Simulation summary

[r2SCAN meta-GGA] Ga4W (space group Im-3m): ΔHf = -0.09 eV atom⁻¹